First-principles data

formula & space group & method & result \\
\hline
tetragonal Co$_5$H & I4/m & DFT-PBE & density 8.71 g/cm³; energy above competing phases 40 meV/atom; cohesive energy 4.52 eV/atom; states at Fermi level 1.07 per eV per atom \\
layered antiperovskite Li$_7$O$_2$Br$_3$ & I4/mmm & r²SCAN0 & net moment 0.00 μB per atom \\